Formula  Symmetry  Functional  Result
Hg1 S2 Se2 W2  R3̄m  r²SCAN  mass density 8.70 g/cm3; decomposition energy (negative if stable) 21 meV/atom; crystal binding energy relative to isolated atoms 4.54 eV per atom
Ce1 N2 Pm1  R3̄m  r²SCAN  mass density 7.90 g/cm3; decomposition energy (negative if stable) -1 meV/atom; total density of states (TDOS) at EF 0.49 per eV per atom
C2 Ta2 W1  Immm  r²SCAN  mass density 15.35 g/cm3; decomposition energy (negative if stable) 107 meV/atom; crystal binding energy relative to isolated atoms 8.27 eV per atom; total density of states (TDOS) at EF 0.29 per eV per atom
Al1 Gd1 Lu6 Mo12 O48  P1  r²SCAN  mass density 4.01 g/cm3; decomposition energy (negative if stable) 8 meV/atom; crystal binding energy relative to isolated atoms 6.16 eV per atom
Li3YI6  C2  r²SCAN  mass density 4.20 g/cm3; decomposition energy (negative if stable) 31 meV/atom; crystal binding energy relative to isolated atoms 3.10 eV per atom
Si2Se3S  I212121  r2SCAN+rVV10  mass density 3.79 g/cm3; decomposition energy (negative if stable) 42 meV/atom; crystal binding energy relative to isolated atoms 3.99 eV per atom
Rb2PtTeO5  Cmcm  r²SCAN  mass density 6.72 g/cm3; decomposition energy (negative if stable) 3 meV/atom; crystal binding energy relative to isolated atoms 3.92 eV per atom
Fe1 Ga5 Gd1 O36 Y17  Cm  r²SCAN  mass density 5.51 g/cm3; decomposition energy (negative if stable) 4 meV/atom; crystal binding energy relative to isolated atoms 6.68 eV per atom
Be2 Mg1 P2  P3̄m1  r²SCAN  mass density 2.43 g/cm3; decomposition energy (negative if stable) -81 meV/atom; crystal binding energy relative to isolated atoms 3.79 eV per atom
Ni5 O12 Pt3  P1  r²SCAN  mass density 9.13 g/cm3; decomposition energy (negative if stable) 49 meV/atom; crystal binding energy relative to isolated atoms 4.59 eV per atom; total density of states (TDOS) at EF 0.12 per eV per atom
Al2 Be1 N4 Th1  I4̄2m  r²SCAN  mass density 6.16 g/cm3; decomposition energy (negative if stable) 366 meV/atom; crystal binding energy relative to isolated atoms 5.75 eV per atom
Hf1 Sb1  P2₁3  r²SCAN  mass density 11.29 g/cm3; decomposition energy (negative if stable) 12 meV/atom; crystal binding energy relative to isolated atoms 5.07 eV per atom; total density of states (TDOS) at EF 0.40 per eV per atom